Computed values

3C-SiC, Ti interstitial
functional: DD-RSH-CAM
remark: a lower state may be missing; less sure for a partly filled d or f shell; this method missed its lab check
(+/0) level relative to the valence band maximum: 2.22 eV
(+/0) level's depth below the conduction band minimum: 0.22 eV

monoclinic HfO2 (P21/c), P on O's site, on the O site with 3 Hf neighbours at a mean 2.08 Å, net spin 1 μB at charge +2 and 0 μB at charge +1, in a metastable form at charge +1
functional: HISS
remark: it has rearranged away from the named sites; one charge is never the lowest (negative U); this method missed its lab check
(2+/+) level relative to the valence band maximum: 3.21 eV
(2+/+) level's depth below the conduction band minimum: 3.37 eV

m-ZrO2, Al replacing Zr, net magnetization 1 μB (q = 0), 0 μB (q = -1)
functional: HISS
remark: the same atoms are lower as another defect; this method missed its lab check
(0/−) level relative to the valence band maximum: 1.53 eV
(0/−) level's depth below the conduction band minimum: 4.60 eV

2H-MoS2 (P63/mmc), Sb on Mo's site
functional: DD-RSH-CAM
remark: a less sure level; this method missed its lab check
(0/−) level relative to the valence band maximum: 0.25 eV
(0/−) level's depth below the conduction band minimum: 1.22 eV

α-quartz SiO2 (#154), Ce replacing Si
functional: r2SCAN with HSE06 band edges
remark: less sure for a partly filled d or f shell; the host's gap may be too narrow; not checked against measurements
(0/−) level relative to the valence band maximum: 5.15 eV
(0/−) level's depth below the conduction band minimum: 2.64 eV

Cr_W–H_ad complex in free-standing monolayer 2H-WSe2
functional: dielectric-dependent range-separated hybrid r2SCAN
remark: the same atoms are lower as another defect; such values missed their lab check
(−/2−) level relative to the valence band maximum: 2.69 eV
(−/2−) level's depth below the conduction band minimum: -0.12 eV
ε(-1/-2) − E_vac: -3.07 eV

tellurium interstitial embedded in the layer of an unsupported 2H-MoTe2 monolayer
functional: HSE06
remark: the defect holds the carrier little better than the perfect sheet does; the same atoms are lower as another defect; an unsure charge correction; such values missed their lab check
(−/2−) level relative to the valence band maximum: 1.89 eV
(−/2−) level's depth below the conduction band minimum: -0.33 eV
ε(-1/-2) − E_vac: -3.32 eV

hexagonal BN, Ba replacing B
functional: DD-RSH-CAM
remark: this method missed its lab check
(0/−) level relative to the valence band maximum: 2.76 eV
(0/−) level's depth below the conduction band minimum: 3.97 eV

c-Si, F interstitial complexed with a substitutional Au atom, net magnetization 0 μB (q = +2), 1 μB (q = +1)
functional: DD-r2SCAN
remark: it has rearranged away from the named sites
(2+/+) level relative to the valence band maximum: 0.10 eV
(2+/+) level's depth below the conduction band minimum: 1.05 eV

InGaZnO4 (#10), Sb replacing Ga, no cation disorder, net spin moment per supercell 0 μB in charge state +2 and 1 μB in charge state +1
functional: HSE06
remark: one charge is never the lowest (negative U)
(2+/+) level relative to the valence band maximum: 2.71 eV
(2+/+) level's depth below the conduction band minimum: 0.31 eV

rutile MgF2 (#136), O replacing F
functional: G0W0@r2SCAN + r2SCAN relaxation energies
remark: the host's gap may be too narrow; not converged with the cell's size; not checked against measurements
(0/−) level relative to the valence band maximum: 7.38 eV